DFT results

Calculations on a vacancy on the In sublattice in cubic indium(III) oxide (charge +2, spin 3/2, on the In site with 6 O at a mean 2.19 Å, about C2 symmetry, nucleus: In with 6 O at 2.13 to 2.23 Å, 2.18 Å from the atom with the most spin, mean of 2 alike) with DD-PBE0 on HSE06 geometries (remark: a lower, rearranged state exists; the state is in doubt; the ground state is unsure) yield a NQCC of ¹¹⁵In of 157 MHz and a Voronoi spin population of the atom of -0.005 electrons.